Relaxed structures from a DFT study of Fe on Ga's site at the As core of the Frank partial of vacancy type in GaAs (F-43m)

They can include metastable forms and reference structures, such as a clean host or a free molecule. Learned potentials proposed many of the starting structures, and made any amorphous part.

The defect in the dipole's cell (As308FeGa307, net moment 3 μB), relaxed in r2SCAN:
616
Lattice="21.3215 -21.2769 -1.8854 20.0624 21.2769 1.9412 0 0 16.0337" pbc="T T T"
Ga 26.295 -11.053 0.033
As 26.294 -8.592 0.033
Ga 28.539 -7.619 0.001
As 33.075 -7.482 0.031
Ga 7.868 -6.622 0.043
Ga 35.269 -6.274 0.049
As 28.513 -5.211 0.017
Ga 24.015 -4.548 0.04
As 7.914 -4.146 0.032
Ga 30.557 -3.886 0.029
As 35.277 -3.743 0.048
Ga 10.278 -3.593 -0.028
Ga 3.345 -2.954 0.03
As 24.103 -2.112 0.041
Ga 29.546 -1.702 0.031
Ga 26.369 -1.231 0.018
As 3.488 -0.471 0.042
As 37.705 -0.356 0.047
As 19.102 -18.341 0.09
Ga 21.491 -17.579 0.095
As 21.585 -15.117 0.074
Ga 23.947 -14.344 0.066
Ga 16.947 -14.097 0.076
As 23.973 -11.879 0.052
As 17.002 -11.629 0.07
Ga 19.35 -10.946 0.065
Ga 12.431 -10.392 0.077
As 19.381 -8.494 0.065
As 12.445 -7.933 0.091
Ga 21.706 -7.755 0.053
Ga 14.806 -7.355 0.066
As 21.711 -5.308 0.056
As 14.833 -4.91 0.075
Ga 17.187 -4.309 0.076
Ga 37.632 -2.854 0.053
As 17.236 -1.888 0.103
Ga 19.556 -1.161 0.077
Ga 12.617 -0.554 0.137
Ga 14.989 2.15 0.294
As 12.703 1.751 1.317
As 11.781 4.014 1.936
As 7.363 6.166 1.949
Ga 9.562 7.417 1.922
As 14.016 7.607 1.939
As 9.575 9.923 1.893
As 16.287 11 1.946
Ga 11.685 11.295 1.922
As 27.485 -11.799 2.041
Ga 29.699 -10.63 1.99
As 29.764 -8.165 2.016
Ga 25.156 -7.772 2.04
Ga 31.893 -6.789 2.028
As 25.154 -5.32 2.042
Ga 27.414 -4.393 2.024
As 31.889 -4.277 2.034
As 4.507 -3.824 2.03
Ga 6.894 -3.132 2.036
Ga 34.052 -2.937 2.043
As 27.731 -1.961 2.027
Ga 22.998 -1.248 2.05
As 7.176 -0.615 2.037
As 34.064 -0.306 2.038
Ga 4.807 0.329 2.02
Ga 38.946 0.456 2.048
Ga 31.875 0.994 2.028
As 22.995 1.18 2.044
Ga 25.304 1.952 2.03
As 4.966 2.822 2.002
As 32.156 3.478 2.02
Ga 34.54 4.034 2.022
As 25.305 4.36 2.022
Ga 27.65 4.931 2.019
Ga 13.953 5.199 1.999
Ga 20.819 5.311 2.036
As 34.652 6.522 2.011
As 27.728 7.365 2.004
As 20.856 7.748 1.984
Ga 30.106 7.869 2.006
Ga 23.169 8.486 1.991
Ga 16.274 8.55 1.96
As 30.127 10.328 1.998
As 23.193 10.93 1.978
Ga 25.532 11.614 1.986
Ga 18.595 11.852 1.962
As 25.567 14.063 1.976
As 18.627 14.312 1.952
Ga 20.968 15.1 1.964
As 21.036 17.561 1.956
As 22.682 -18.405 2.103
Ga 17.934 -17.488 2.092
As 25.13 -15.151 2.073
As 18.061 -15.008 2.08
Ga 20.423 -14.277 2.077
Ga 27.484 -14.308 2.058
As 20.48 -11.812 2.068
As 13.548 -11.328 2.069
Ga 22.819 -11.048 2.057
Ga 15.898 -10.706 2.071
As 22.844 -8.588 2.055
As 15.921 -8.25 2.072
As 8.963 -7.553 2.052
Ga 18.27 -7.615 2.068
Ga 11.311 -6.943 2.064
As 18.294 -5.176 2.075
As 11.322 -4.451 2.073
Ga 20.611 -4.45 2.062
Ga 13.718 -4.036 2.076
As 20.688 -2.013 2.067
As 13.687 -1.611 2.129
Ga 16.09 -1.042 2.103
Ga 18.552 2.112 2.083
Ga 7.381 3.611 2.063
As 18.525 4.539 2.065
As 16.291 1.342 2.158
As 12.68 1.694 3.845
As 10.843 6.648 3.829
Ga 12.784 8.187 3.937
As 12.881 10.654 3.928
Ga 15.107 11.749 3.948
As 15.141 14.235 3.94
As 17.496 17.595 3.945
As 19.962 20.877 3.946
Ga 26.283 -11.047 4.043
As 26.287 -8.586 4.047
As 12.448 -7.928 4.041
Ga 28.523 -7.595 4.022
As 33.072 -7.454 4.037
As 28.502 -5.193 4.036
Ga 24.017 -4.548 4.05
Ga 30.556 -3.887 4.038
As 35.278 -3.734 4.046
Ga 3.35 -2.95 4.025
Ga 29.548 -1.702 4.016
Ga 26.377 -1.232 4.044
As 3.494 -0.468 3.998
Ga 1.157 0.401 3.992
As 30.536 0.498 4.037
Ga 35.357 0.516 4.034
As 26.404 1.149 4.045
As 8.682 2.743 4.028
As 35.614 3.05 4.03
Ga 3.761 3.647 4.001
As 28.738 4.119 4.041
As 21.921 4.456 4.038
Ga 31.125 4.482 4.036
Ga 24.228 5.197 4.042
Ga 17.354 5.36 4.049
As 31.212 6.942 4.016
Ga 33.576 7.486 4.017
As 24.277 7.627 3.998
As 17.448 7.79 3.965
Ga 26.616 8.283 3.986
Ga 19.743 8.59 3.982
As 26.646 10.718 3.984
As 19.752 11.038 3.968
Ga 29.02 11.261 3.997
Ga 22.078 11.802 3.977
As 22.122 14.259 3.969
Ga 24.475 14.98 3.981
Ga 17.457 15.124 3.953
Ga 19.864 18.399 3.955
As 19.102 -18.341 4.1
Ga 21.491 -17.583 4.104
As 21.579 -15.119 4.084
Ga 23.939 -14.346 4.073
Ga 16.942 -14.101 4.08
As 23.965 -11.879 4.063
As 16.999 -11.633 4.073
Ga 19.347 -10.947 4.071
Ga 12.437 -10.385 4.057
As 19.38 -8.496 4.07
Ga 21.705 -7.755 4.06
Ga 14.81 -7.353 4.078
Ga 7.857 -6.63 4.055
Ga 35.273 -6.26 4.05
As 21.713 -5.309 4.063
As 14.834 -4.909 4.086
Ga 17.19 -4.318 4.083
As 7.9 -4.159 4.053
Ga 37.634 -2.848 4.059
As 24.11 -2.113 4.054
As 17.245 -1.898 4.083
Ga 19.564 -1.162 4.066
As 37.705 -0.352 4.051
Ga 8.275 0.247 4.143
As 19.588 1.267 4.104
Ga 21.884 2.021 4.056
Ga 15.057 2.123 4.096
As 15.071 4.528 4.076
Ga 10.262 -3.614 4.177
Ga 12.708 -0.684 4.22
Fe 10.985 3.878 4.214
As 10.344 -1.203 4.815
Ga 28.617 1.828 4.799
Ga 9.579 7.482 5.734
As 7.399 6.174 5.928
As 14.094 7.63 5.921
As 9.563 9.974 5.866
Ga 11.679 11.334 5.907
Ga 27.491 -14.32 6.029
As 27.484 -11.807 6.043
Ga 29.694 -10.633 5.981
As 29.764 -8.166 6.024
Ga 31.89 -6.781 6.04
Ga 27.414 -4.386 6.046
As 31.887 -4.267 6.048
As 4.462 -3.851 6.036
Ga 6.826 -3.164 6.042
As 27.751 -1.956 6.046
As 6.911 -0.642 6.028
As 34.126 -0.336 6.047
Ga 4.659 0.348 6.028
Ga 31.935 0.872 6.038
Ga 25.236 1.912 6.043
As 4.971 2.825 6.01
As 32.153 3.414 6.028
Ga 7.427 3.608 5.954
Ga 34.525 4.025 6.032
As 25.348 4.342 6.027
As 18.495 4.544 6.05
Ga 27.676 5.065 6.023
Ga 20.801 5.3 6.032
As 34.648 6.515 6.024
As 27.714 7.463 6.009
As 20.857 7.74 5.992
Ga 30.109 7.889 6.013
Ga 23.17 8.484 5.999
Ga 16.328 8.575 5.968
As 30.133 10.343 6.005
As 23.189 10.926 5.985
As 16.309 11.02 5.955
Ga 25.533 11.59 5.994
Ga 18.612 11.866 5.969
As 25.561 14.043 5.987
As 18.635 14.322 5.959
Ga 20.974 15.106 5.968
As 21.042 17.566 5.959
As 22.684 -18.406 6.114
Ga 17.929 -17.486 6.099
As 25.132 -15.152 6.077
As 18.056 -15.005 6.089
Ga 20.417 -14.274 6.084
As 20.475 -11.81 6.077
As 13.536 -11.309 6.076
Ga 22.812 -11.043 6.065
Ga 15.896 -10.721 6.077
As 22.84 -8.584 6.065
As 15.921 -8.273 6.073
Ga 25.152 -7.766 6.052
As 8.968 -7.572 6.058
Ga 18.268 -7.627 6.077
Ga 11.353 -7.093 6.073
As 25.153 -5.314 6.056
As 18.293 -5.191 6.081
As 11.404 -4.667 6.074
Ga 20.608 -4.461 6.07
Ga 13.743 -4.031 6.107
Ga 34.068 -2.951 6.053
As 20.669 -2.026 6.073
Ga 22.983 -1.261 6.059
Ga 16.21 -1.042 6.117
Ga 38.954 0.455 6.057
As 22.959 1.166 6.058
Ga 18.435 2.119 6.096
Ga 13.934 5.228 6.129
As 13.864 -1.594 6.161
As 16.115 1.362 6.154
As 11.55 4.625 6.474
As 10.322 -1.227 7.34
Ga 28.619 1.831 7.273
As 10.878 6.876 7.683
Ga 12.9 8.293 7.89
As 12.896 10.726 7.916
As 15.149 14.263 7.946
Ga 26.282 -11.045 8.042
Ga 28.529 -7.606 8.036
As 33.072 -7.463 8.045
As 7.893 -4.176 8.041
Ga 10.26 -3.651 7.979
Ga 3.346 -2.96 8.041
Ga 26.374 -1.229 8.043
Ga 8.236 0.119 7.969
Ga 1.152 0.399 8.031
As 30.535 0.5 8.038
As 26.408 1.152 8.039
As 8.551 2.633 8.043
As 35.612 3.047 8.037
Ga 3.764 3.648 7.995
As 28.739 4.127 8.01
As 21.922 4.453 8.03
Ga 31.127 4.484 8.016
Ga 24.228 5.194 8.01
As 31.211 6.943 8.016
Ga 33.571 7.5 8.023
As 24.271 7.623 8.009
As 17.46 7.786 7.985
Ga 26.611 8.275 8.03
Ga 19.753 8.586 7.995
As 26.637 10.707 8.009
As 19.753 11.034 7.978
Ga 29.009 11.25 8.008
Ga 15.132 11.785 7.95
Ga 22.075 11.793 7.988
As 22.109 14.248 7.977
Ga 24.456 14.959 7.984
Ga 17.468 15.138 7.96
As 17.504 17.607 7.953
Ga 19.875 18.407 7.961
As 19.988 20.883 7.952
As 19.095 -18.341 8.105
Ga 21.481 -17.579 8.105
As 21.577 -15.116 8.088
Ga 23.935 -14.339 8.072
Ga 16.944 -14.095 8.093
As 23.963 -11.875 8.068
As 16.999 -11.628 8.087
Ga 19.347 -10.947 8.083
Ga 12.428 -10.401 8.094
As 26.288 -8.585 8.053
As 19.379 -8.496 8.083
As 12.443 -7.945 8.105
Ga 21.704 -7.755 8.073
Ga 14.813 -7.396 8.081
Ga 7.855 -6.643 8.056
Ga 35.274 -6.264 8.066
As 21.711 -5.309 8.075
As 28.507 -5.201 8.05
As 14.849 -4.965 8.085
Ga 24.015 -4.547 8.063
Ga 17.196 -4.339 8.092
Ga 30.556 -3.886 8.056
As 35.278 -3.736 8.065
Ga 37.635 -2.85 8.07
As 24.109 -2.112 8.062
As 17.263 -1.921 8.119
Ga 29.548 -1.701 8.054
Ga 19.576 -1.174 8.093
Ga 12.633 -0.745 8.109
As 3.486 -0.476 8.05
As 37.704 -0.354 8.063
Ga 35.356 0.514 8.06
As 19.592 1.256 8.068
Ga 21.886 2.019 8.064
As 15.111 4.537 8.124
Ga 17.403 5.355 8.07
Ga 15.041 2.15 8.218
Ga 10.935 3.391 8.45
As 12.688 1.599 8.88
Ga 9.536 7.418 9.716
As 9.574 9.936 9.836
As 7.375 6.127 9.914
As 14.091 7.676 9.925
Ga 11.685 11.32 9.915
Ga 27.481 -14.311 10.024
As 27.484 -11.809 10.038
Ga 29.717 -10.684 9.986
As 29.777 -8.206 10.028
As 4.487 -3.848 10.047
Ga 4.786 0.304 10.035
Ga 31.875 0.993 10.047
As 4.966 2.803 10.015
As 32.154 3.478 10.037
Ga 7.385 3.555 10.021
Ga 34.538 4.034 10.039
As 25.306 4.36 10.033
Ga 27.651 4.929 10.033
Ga 20.837 5.305 10.037
As 34.65 6.522 10.029
As 27.725 7.362 10.02
As 20.854 7.743 10.011
Ga 30.103 7.866 10.023
Ga 23.167 8.48 10.013
Ga 16.34 8.587 9.981
As 30.123 10.324 10.014
As 23.187 10.922 9.998
As 16.311 11.029 9.962
Ga 25.525 11.602 10.003
Ga 18.615 11.867 9.979
As 25.555 14.048 9.992
As 18.635 14.323 9.969
Ga 20.974 15.104 9.98
As 21.039 17.563 9.972
As 22.667 -18.409 10.11
Ga 17.931 -17.487 10.11
As 25.126 -15.152 10.069
As 18.059 -15.007 10.098
Ga 20.422 -14.276 10.095
As 20.478 -11.812 10.088
As 13.545 -11.331 10.088
Ga 22.816 -11.047 10.076
Ga 15.898 -10.712 10.095
As 22.841 -8.588 10.076
As 15.92 -8.26 10.1
Ga 25.153 -7.772 10.062
As 8.953 -7.566 10.069
Ga 18.27 -7.623 10.091
Ga 11.303 -6.967 10.082
Ga 31.894 -6.8 10.051
As 25.153 -5.32 10.066
As 18.296 -5.186 10.099
As 11.315 -4.482 10.088
Ga 20.611 -4.456 10.083
Ga 27.413 -4.392 10.057
As 31.891 -4.285 10.057
Ga 13.725 -4.135 10.089
Ga 6.872 -3.195 10.058
Ga 34.053 -2.94 10.063
As 20.693 -2.018 10.09
As 27.729 -1.96 10.058
As 13.709 -1.735 10.105
Ga 23.001 -1.25 10.071
Ga 16.092 -1.088 10.097
As 7.131 -0.697 10.057
As 34.064 -0.307 10.056
Ga 38.942 0.455 10.065
As 22.999 1.177 10.07
As 16.264 1.305 10.116
Ga 25.306 1.953 10.054
Ga 18.537 2.099 10.082
As 18.547 4.526 10.051
Ga 13.977 5.285 10.139
As 11.556 4.769 10.553
As 12.726 1.531 11.356
As 10.824 6.893 11.695
Ga 12.895 8.273 11.917
As 12.886 10.707 11.935
Ga 28.541 -7.626 12.041
Ga 3.339 -2.967 12.043
Ga 29.547 -1.705 12.035
As 3.478 -0.484 12.013
Ga 1.145 0.395 12.009
Ga 15.05 2.133 12.034
As 35.612 3.049 12.048
Ga 3.735 3.648 11.994
As 21.93 4.451 12.044
As 31.211 6.94 12.033
Ga 33.574 7.485 12.036
As 24.275 7.622 12.019
As 17.445 7.784 12.002
Ga 26.614 8.277 12.004
Ga 19.741 8.587 12.015
As 26.641 10.711 12.002
As 19.748 11.033 11.991
Ga 29.014 11.251 12.015
Ga 15.128 11.766 11.965
Ga 22.073 11.794 11.999
As 15.145 14.245 11.958
As 22.112 14.248 11.988
Ga 24.463 14.96 11.998
Ga 17.462 15.126 11.971
As 17.497 17.596 11.963
Ga 19.864 18.397 11.971
As 19.958 20.874 11.96
As 19.102 -18.342 12.116
Ga 21.49 -17.583 12.12
As 21.587 -15.119 12.098
Ga 23.949 -14.347 12.087
Ga 16.943 -14.102 12.102
As 23.972 -11.882 12.077
As 16.999 -11.634 12.097
Ga 26.295 -11.057 12.057
Ga 19.347 -10.949 12.093
Ga 12.436 -10.386 12.078
As 26.294 -8.595 12.06
As 19.379 -8.497 12.094
As 12.446 -7.929 12.065
Ga 21.703 -7.757 12.082
As 33.072 -7.478 12.058
Ga 14.809 -7.36 12.111
Ga 7.857 -6.639 12.077
Ga 35.271 -6.271 12.073
As 21.71 -5.311 12.086
As 28.515 -5.217 12.053
As 14.831 -4.917 12.127
Ga 24.013 -4.548 12.071
Ga 17.185 -4.321 12.101
As 7.896 -4.168 12.084
Ga 30.558 -3.889 12.06
As 35.277 -3.742 12.064
Ga 37.633 -2.853 12.078
As 24.103 -2.114 12.077
As 17.237 -1.9 12.097
Ga 19.557 -1.165 12.08
Ga 26.368 -1.233 12.067
Ga 12.689 -0.775 12.132
As 37.704 -0.355 12.068
As 30.536 0.495 12.055
Ga 35.355 0.515 12.052
As 26.402 1.148 12.067
As 19.557 1.265 12.118
Ga 21.862 2.019 12.07
As 8.546 2.611 12.063
As 28.735 4.117 12.059
As 15.186 4.519 12.073
Ga 31.122 4.481 12.054
Ga 24.234 5.192 12.055
Ga 17.45 5.355 12.053
Ga 10.26 -3.633 12.194
Ga 8.224 0.115 12.154
Ga 11.02 3.13 12.241
As 10.338 -1.203 12.825
Ga 28.617 1.826 12.817
Ga 9.527 7.335 13.833
As 9.596 9.871 13.847
As 7.327 6.138 13.914
As 13.982 7.491 13.946
Ga 11.686 11.3 13.943
Ga 29.74 -10.717 14.01
As 29.787 -8.227 14.032
Ga 4.641 0.334 14.038
As 4.912 2.815 14.002
As 32.152 3.413 14.046
Ga 7.318 3.593 14.016
As 25.343 4.343 14.048
Ga 27.673 5.062 14.042
Ga 20.836 5.295 14.048
As 34.648 6.513 14.043
As 27.714 7.46 14.027
As 20.858 7.736 14.018
Ga 30.109 7.887 14.031
Ga 16.239 8.497 13.995
Ga 23.17 8.483 14.021
As 30.132 10.342 14.023
As 23.189 10.924 14.006
As 16.273 10.964 13.975
Ga 25.532 11.587 14.013
Ga 18.582 11.835 13.989
As 25.559 14.039 14.006
As 18.619 14.299 13.978
Ga 20.96 15.09 13.987
As 21.03 17.553 13.977
As 22.681 -18.407 14.129
Ga 17.934 -17.487 14.118
As 25.137 -15.153 14.094
As 18.062 -15.007 14.106
Ga 20.426 -14.277 14.102
Ga 27.499 -14.322 14.081
As 20.481 -11.812 14.095
As 27.495 -11.818 14.057
As 13.536 -11.308 14.095
Ga 22.82 -11.049 14.083
Ga 15.895 -10.717 14.101
As 22.844 -8.589 14.082
As 15.919 -8.267 14.105
Ga 25.157 -7.774 14.066
As 8.974 -7.566 14.08
Ga 18.266 -7.62 14.098
Ga 11.356 -7.078 14.096
Ga 31.893 -6.802 14.061
As 25.156 -5.321 14.07
As 18.286 -5.182 14.104
As 11.404 -4.643 14.104
Ga 20.602 -4.456 14.089
Ga 27.416 -4.393 14.054
As 31.892 -4.282 14.063
Ga 13.73 -3.968 14.127
As 4.459 -3.851 14.057
Ga 6.823 -3.164 14.077
Ga 34.069 -2.958 14.071
As 20.656 -2.02 14.094
As 27.747 -1.962 14.057
Ga 22.971 -1.259 14.077
Ga 16.192 -1.017 14.116
As 6.902 -0.636 14.087
As 34.125 -0.339 14.065
Ga 38.952 0.453 14.075
Ga 31.934 0.871 14.055
As 22.945 1.169 14.071
Ga 25.226 1.913 14.058
Ga 18.377 2.116 14.104
Ga 34.524 4.024 14.051
As 18.542 4.535 14.063
Ga 13.905 5.034 14.064
As 13.827 -1.5 14.176
As 16.028 1.381 14.17
As 12.177 3.298 14.322
Ga 28.617 1.83 15.29
As 10.338 -1.141 15.358
Ga 10.664 4.313 15.865
As 10.675 6.81 15.87
Ga 12.811 8.157 15.943
As 12.865 10.631 15.949
Ga 8.275 0.249 15.969
Ga 1.152 0.398 16.049
As 26.404 1.15 16.049
As 8.522 2.836 16.026
Ga 3.757 3.65 16.026
As 28.737 4.125 16.029
Ga 31.125 4.483 16.034
Ga 24.226 5.194 16.036
As 31.212 6.943 16.034
Ga 33.572 7.5 16.041
As 24.277 7.624 16.027
As 17.435 7.776 16.003
Ga 26.615 8.277 16.048
Ga 19.73 8.585 16.01
As 26.642 10.711 16.028
As 19.744 11.03 15.996
Ga 29.013 11.254 16.027
Ga 15.096 11.738 15.97
Ga 22.07 11.792 16.006
As 15.135 14.229 15.965
As 22.106 14.246 15.996
Ga 24.455 14.958 16.003
Ga 17.454 15.119 15.978
As 17.496 17.593 15.971
Ga 19.868 18.399 15.98
As 19.983 20.877 15.972
As 30.534 0.498 16.054
Ga 35.357 0.514 16.076
As 19.565 1.269 16.078
Ga 21.866 2.022 16.074
As 35.615 3.046 16.054
As 15.188 4.526 16.075
As 21.92 4.455 16.064
Ga 17.448 5.348 16.072
